Calculated properties

crystal  symmetry  case  theory  γ_surf [J/m^2]
Na2La2Cd4As2Se3S2  R3m  (0001) surface plane  r²SCAN  0.39